Calculated properties

| Formula | Functional | Remark | Result |
|---|---|---|---|
| gas-phase reaction [Ga(NEtMe)]2 → 2 Ga(NEtMe) | CCSD(T)//PBE0-D3(BJ) | not checked against measurements | dissociation enthalpy at 298 K 92.6 kJ/mol |
| gas-phase reaction [HfPh4]2 → 2 HfPh4 | ωB97M-V//PBE0-D3(BJ) | not checked against measurements | dissociation enthalpy at 298 K 98.3 kJ/mol; Gibbs energy of reaction at 298 K and 1 bar 18 kJ/mol; Gibbs energy of reaction at 500 K and 1 bar -36 kJ/mol; Gibbs energy of reaction at 700 K and 1 bar -89 kJ/mol |
| gas-phase reaction [AlCl2(SH)]2 → 2 AlCl2(SH) | ωB97M(2)//PBE0-D3(BJ) | not checked against measurements | dissociation enthalpy at 298 K 165.8 kJ/mol |
| the gas-phase reaction Mo2Cl10 → 2 MoCl5 | ωB97M-V//PBE0-D3(BJ) | not checked against measurements; a ground state's spin is unsure | dissociation enthalpy at 298 K 53.0 kJ/mol |